Q: What does PET-OMAD-S (machine-learned potential) give for Zr3Sn(111) surface in Pm-3m, cubic (7.6 Å thick layer)?
A: The surface energy is 1.49 J/m².